| crystal | space group | system | method | remark | equilibrium activation energy Q for diffusion via Nb vacancies in the Nb-rich limit, measured from its lowest-energy site [eV] | equilibrium E_a for Nb-vacancy-assisted diffusion from the ground-state site, N-rich [eV] |
|---|---|---|---|---|---|---|
| diniobium nitride | P-31m | Al impurity, element-rich limits at μ_i = μ_i(pure element) or where a vacancy formation energy reaches zero, other compounds neglected | PBEsol on r2SCAN geometries | the same calculation in r2SCAN missed its lab check | 6.18 | 4.57 |